DFT results

Si₂CN₄ [Aea2], Ge replacing C by HSE06 hybrid DFT (remark: the host's gap may be too narrow) => E(+1/0) - E_VBM 0.35 eV, E_CBM - E(+1/0) 5.47 eV, E(0/−1) - E_VBM 2.90 eV, E_CBM - E(0/−1) 2.92 eV, E(−1/−2) - E_VBM 4.05 eV, E_CBM - E(−1/−2) 1.76 eV